First-principles data

(101) surface of α-cristobalite SiO₂ with 4.9 Q³ silanols per nm², reaction O-Zr(C5H5)(OH)2* + H2O → O-Zr(OH)3* + CpH (co-reactant's ligand exchange; following O-H* + ZrCp(NMe2)3 → O-Zr(C5H5)(NMe2)2* + HNMe2 and then O-Zr(C5H5)(NMe2)2* + H2O → O-Zr(C5H5)(NMe2)(OH)* + HNMe2 and then O-Zr(C5H5)(NMe2)(OH)* + H2O → O-Zr(C5H5)(OH)2* + HNMe2; the grafted Zr is bonded to one O of the surface), cell area 1.63 nm² by HSE06-D3(BJ)//r²SCAN+rVV10 with a ωB97M-V cluster correction (remark: not checked against measurements) => E_ads before reaction (negative = bound) -0.75 eV, reaction energy from separated reactants to separated products 0.35 eV, net energy change for adsorption plus surface reaction, starting from separated reactants and excluding product desorption -0.22 eV, desorption energy of the gas-phase product 0.57 eV